## InHg$_{2}$CsTe$_{4}$ (No. 23), neutral Cs vacancy ($\mathrm{V_{Cs}}$), periodic cell with 32 atoms
optPBE-vdW results
net spin moment of the cell: 0.995 μB
largest spin moment on one atom: 0.057 μB

## magnesium peroxide (No. 205), Nb substitutional on Mg ($\mathrm{Nb_{Mg}}$), 1 out of 8
mBJ results
net spin moment of the cell: 3 μB
largest spin moment on one atom: 0.766 μB

## AgNCO (No. 11), Re substitutional on Ag ($\mathrm{Re_{Ag}}$), 1 out of 8
rVV10 results
net spin moment of the cell: 4 μB

## Bi$_{2}$PdSrO$_{6}$ (No. 146), Te substitutional on Bi ($\mathrm{Te_{Bi}}$) (site 2 of 2), 1 out of 8
LDA results
net spin moment of the cell: 0.998 μB
largest spin moment on one atom: 0.509 μB

## MgZn3Se3Te (R3m), Cu substituting for Zn (site 3 of 3), 1 in 12
LDA results
remark: doubtful: the moment doesn't fit the electron count, so bands are partly filled on this k-mesh
net spin moment of the cell: 0.553 μB
largest spin moment on one atom: 0.111 μB

## ordered Hf$_{0.75}$Zr$_{0.25}$S$_{1.5}$Se$_{0.5}$ (No. 156), neutral S vacancy ($\mathrm{V_{S}}$) (site 5 of 6), periodic cell with 36 atoms
rVV10 results
remark: doubtful
net spin moment of the cell: 0.128 μB
largest spin moment on one atom: 0.020 μB

## Ti$_{2}$ScLiO$_{6}$ (No. 26), Zn substitutional on Li ($\mathrm{Zn_{Li}}$), 1 out of 4
PBEsol results
net spin moment of the cell: 1 μB
largest spin moment on one atom: 0.128 μB

## Na2CaSnBr6 (R3), neutral H interstitial, 30-atom cell
LDA results
net spin moment of the cell: 1 μB
largest spin moment on one atom: 0.318 μB